{"compound": "reactant complex of the gas-phase silylation Cu(iPr-amd) + SiHCl3 → Cu(SiCl3) + HiPr-amd", "system": "singlet; HiPr-amd: N,N'-diisopropylacetamidine, iPr-amd: N,N'-diisopropylacetamidinate", "method": "ωB97X-D3(BJ)", "length of the Cu–N bond that is cleaved in the reaction [Å]": 1.97, "Cu–N Mayer BO (bond cleaved in the reaction)": 1.09, "length of the H–Si bond that is cleaved in the reaction [Å]": 1.64, "H–Si Mayer BO (bond cleaved in the reaction)": 0.45, "r(Cu–Si) for the bond made in the reaction [Å]": 2.28, "Cu-Si MBO (bond formed on reaction)": 0.63}